Simulation summary

[revTPSS] Mg2ZnO3 [I4/mmm]: calculated minimum direct band gap = 3.446 eV
[HSEsol] Hg2Be3S5 [R3m, #160]: calculated minimum direct band gap = 1.893 eV, orientationally averaged effective hole mass (harmonic average) = 0.646 m₀
[optB86b-vdW] Bi2Sb2SSeTe4 [Cm], +2% uniaxial strain along [001]: calculated minimum direct band gap = 0.363 eV
[PBE0] Rb2AuAgTe2 [C2/m, #12], in the Rb2AuAgSe2 lattice: calculated minimum direct band gap = 2.789 eV
[rVV10] ScSb3Se2Te4 [R3m]: calculated minimum direct band gap = 0.196 eV
[HSE03] LiCaN [P42/mmc]: calculated minimum direct band gap = 2.247 eV
[HSE06 hybrid DFT] tetragonal zircon bismuth vanadate [I41/amd, #141], uniaxial strain ∥ [100]: +0.8%: calculated minimum direct band gap = 3.915 eV, energy relative to the unstrained structure = 0.428 meV per atom, axial stress under uniaxial loading (tensile positive) = 1.208 GPa
[r2SCAN meta-GGA] Ga5AlSb6 [P3m1, #156]: calculated minimum direct band gap = 0.518 eV
[DD-PBE0+SOC] AlPbO3 [P-31m], on the lattice of AlGeO3: calculated minimum direct band gap = 2.842 eV
[HSE12s] Fr3ScF6 [I4/m, #87]: calculated minimum direct band gap = 8.286 eV
[M05-2X] Pb2AlNbO6 [Pmm2]: calculated minimum direct band gap = 5.775 eV
[HSE06 hybrid DFT] B3PAsSb [Cm, #8]: calculated minimum direct band gap = 1.722 eV
[HSE06 hybrid DFT] ZnIn6SnN8 [P-42m, #111]: calculated minimum direct band gap = 0.472 eV
[HISS+SOC] MgB2GeO6 [R-3, #148], ε_biax = +4.5% in the (11-20) plane, all other strains zero: calculated minimum direct band gap = 7.057 eV
[GLLB-SC] calcium hexafluorotitanate (CaTiF6) [Fm-3m, #225]: calculated minimum direct band gap = 8.300 eV
[HSE06 hybrid DFT] indium(III) telluride (In2Te3) [P21/m, #11]: calculated minimum direct band gap = 0.889 eV; vs measured: In2Te3 (F-43m): smallest direct gap 1.14 eV (298 K)